Calculated properties

[optB88-vdW] ZnMg5Cd2Te8 (Amm2, #38) (remark: doubtful: it includes the strain energy of another functional's geometry): heat of formation = -0.73 eV atom⁻¹
[HSE12] Ir9RuNb2 (P4/mmm, #123): near-Fermi-level density of states (DOS, window half-width ≈ 0.4 eV) = 0.448 states/eV per atom
[PET-OMat-S (machine-learned potential)] MnFe2Ni2 (R-3m), (0001) surface, 12.0 Å film: surface energy γ = 2.31 J/m^2
[hybrid DFT (HSE06)] As2Se5 (Fdd2, #43), I substitutional on Se (next to 1 As and 1 Se), 1/20 substitution (remark: doubtful: it includes the strain energy of another functional's geometry): ΔE_sub = 0.96 eV
[hybrid DFT (HSE06)] Cu2In (Cmcm), (001) surface, 10.7 Å film: near-Fermi-level density of states (DOS, window half-width ≈ 0.2 eV) = 0.266 states/eV per atom
[DFT-LDA] Mg5Si3 (Fmmm, #69), Ge substitutional on Si (5-fold site), 1/12 substitution: ΔE_sub = -0.24 eV
[MS-B86bl] SrPtSb (P-6m2), (11-20) surface, 4.5 Å film (remark: doubtful: it includes the strain energy of another functional's geometry): surface energy γ = 0.69 J/m^2
[DFT (r2SCAN)] NbVCu2Ge4 (P4mm): near-Fermi-level density of states (DOS, window half-width ≈ 0.4 eV) = 0.264 states/eV per atom
[DFT (r2SCAN)] Zr2Nb3MoN6 (Amm2): near-Fermi-level density of states (DOS, window half-width ≈ 0.4 eV) = 0.331 states/eV per atom
[DFT (PBEsol)] B2 CoTi, Mo substitutional on Ti, 1/16 substitution: ΔE_sub = 1.22 eV
[PET-OMAD-S (machine-learned potential)] ZrNbSi2Bi2 (P4mm, #99): atomic volume = 20.0 Å³ per atom
[DFT (r2SCAN)] TiRh5Zn2 (I4/mmm), (100) surface, 9.8 Å film: average nearest-neighbor distance ⟨dNN⟩ = 2.577 Å, slab thickness between the outermost nuclei = 8.160 Å, smallest interatomic separation = 2.510 Å
[DFT (r2SCAN)] SnIr2SrSb (P4/nmm, #129), As substitutional on Sn, 25% As doping: near-Fermi-level density of states (DOS, window half-width ≈ 0.4 eV) = 0.527 states/eV per atom
[DFT (PBEsol)] CdI2, Te substitutional on I in a sheet, 1/24 substitution: workfunction = 5.96 eV
[MS2] B2 RuV: near-Fermi-level density of states (DOS, window half-width ≈ 0.4 eV) = 1.478 states/eV per atom
[DFT (PBEsol)] Au4Pd3(010) slab (Immm, #71), film thickness 5.9 Å: calculated electronic band gap = 0.00 eV